Calculated properties

hydrogen-covered germanium (001) 2×1 surface, reaction SiH2Cl2(g) + H* → SiHCl2* + H2(g) (exchange with a surface group; the two bonds swap partners) at a surface Ge atom, 2.56 nm² cell by ωB97M-V//r2SCAN+rVV10 (remark: not checked against measurements) => adsorption energy before reaction (negative if bound) -0.34 eV, reaction energy (from the separated reactants to the separated products) -0.42 eV, reaction energy (from the separated reactants to the adsorbed products, before desorption) -0.53 eV, desorption energy of the gaseous product 0.11 eV
α-cristobalite SiO2(101) with 4.9 Si-CH3 per nm², etch step (*O)3Si(CH3) + H2O(g) → (*O)2Si(CH3)(OH) + *OH (H2O breaking the Si-O back bond), 1.63 nm² cell by HSE06-D3(BJ)//r2SCAN+rVV10 with a ωB97M-V cluster correction (remark: not checked against measurements) => adsorption energy before reaction (negative if bound) -0.33 eV, reaction energy (from the separated reactants to the product) 1.10 eV
otherwise H-terminated Si(110), reaction In(CH3)3(g) → In(CH3)2* + CH3* (dissociative adsorption) at two bonded surface atoms (bare Si and bare Si), 1.25 nm² cell by rev-vdW-DF2//r2SCAN+rVV10 (remark: not checked against measurements) => adsorption energy before reaction (negative if bound) -0.74 eV, reaction energy (from the separated reactants to the product) -2.98 eV
bare amorphous HfO2, etch step PF3(g) → F (on 1 Hf) + PF2 (on 1 O) (PF3 breaking its P-F bond), 1.19 nm² cell by r2SCAN+rVV10 (remark: not checked against measurements; one patch of a glass that a learned potential made) => adsorption energy before reaction (negative if bound) -0.87 eV, reaction energy (from the separated reactants to the product) -2.16 eV
Cl/Si0.5Ge0.5(100)-(2×1) at a coverage of one Cl on each dimer atom, etch step (*Ge)2(*SiCl)GeCl + HCl(g) → (*Ge)2GeCl2 + *SiHCl (HCl breaking the Ge-Si dimer bond), at the Ge that starts bonded to Cl at 2.16, Ge at 2.44, Ge at 2.45 and Si at 2.47 Å, whose 2.47 Å bond breaks, 1.22 nm² cell by r2SCAN+rVV10 (remark: not checked against measurements; one random arrangement of the alloy) => adsorption energy before reaction (negative if bound) -0.17 eV, reaction energy (from the separated reactants to the product) 0.08 eV
unterminated a-InGaZnO4 slab, etch step CF4(g) → CF3 (on 1 O) + F (on 1 Ga and 1 Zn) (CF4 breaking its C-F bond), 1.16 nm² cell by r2SCAN+rVV10 (remark: not checked against measurements; one patch of a glass that a learned potential made) => adsorption energy before reaction (negative if bound) -0.44 eV, reaction energy (from the separated reactants to the product) -1.73 eV
fluorinated wurtzite ZnO(10-10), with 11.9 F per nm², ligand transfer F* + NbCl5 → Cl* + NbFCl4, which hands Cl to a top Zn atom (originally bonded to 4 F and 1 O), 1.34 nm² cell by ωB97M-V//r2SCAN+rVV10 (remark: not checked against measurements; a ligand has nearly transferred in the adsorbed state; the surface is metastable, as it has a lower form) => adsorption energy before reaction (negative if bound) -1.73 eV
(0001) face of beta-Si3N4 carrying 6.0 NH2 and 6.0 NH groups per square nanometer, etch step (*N)2(*NH)ZrF + H2O(g) → (*N)2ZrF(OH)···*NH2 (H2O adding across the Zr-N back bond (to *NH); Zr in place of the reacting Si atom; the site also has a dative bond to *NH), 1.50 nm² cell by RPBE//r2SCAN+rVV10 (remark: not checked against measurements) => adsorption energy before reaction (negative if bound) -0.01 eV, reaction energy (from the separated reactants to the product) -0.36 eV
TiN (100) surface, no adsorbates, etch step *NH + HCl(g) → Cl (on 1 Ti) + *NH-H (HCl splitting its H-Cl bond; once the site has reacted with 1 HCl), 1.16 nm² cell by r2SCAN+rVV10 (remark: not checked against measurements) => adsorption energy before reaction (negative if bound) -0.63 eV, reaction energy (from the separated reactants to the product) -0.56 eV
hydroxylated (111) surface of bixbyite-type In2O3, bearing 3.4 bridging OH groups per square nanometre, reaction O-H* + InMe3 → O-InMe2* + CH4 (first ligand exchange), 1.78 nm² cell by ωB97M-V//r2SCAN+rVV10 (remark: not checked against measurements) => adsorption energy before reaction (negative if bound) -1.56 eV, reaction energy (from the separated reactants to the separated products) -1.19 eV, reaction energy (from the separated reactants to the separated products, at the best site found) -2.01 eV, reaction energy (from the separated reactants to the adsorbed products, before desorption) -1.48 eV, desorption energy of the gaseous product 0.30 eV
clean α-Al2O3(0001), ligand transfer O* + NbCl5 → O-NbCl4* + Cl*, which hands Cl to a top Al atom (originally bonded to 3 O), 1.37 nm² cell by rev-vdW-DF2//r2SCAN+rVV10 (remark: not checked against measurements) => adsorption energy before reaction (negative if bound) -2.72 eV, reaction energy (from the separated reactants to the product) -3.23 eV, reaction energy (from the separated reactants to the product, at the best site found) -3.66 eV
H-terminated 4H-SiC(000-1) with bilayer steps, reaction SiH3(g) + H* → SiH4(g) (abstraction by a radical) at a surface Si atom at a step's edge, 2.62 nm² cell by ωB97M-V//r2SCAN+rVV10 with a CCSD(T) cluster correction (remark: not checked against measurements) => adsorption energy before reaction (negative if bound) -0.22 eV, reaction energy (from the separated reactants to the separated products) -0.04 eV, reaction energy (from the separated reactants to the adsorbed products, before desorption) -0.27 eV, desorption energy of the gaseous product 0.24 eV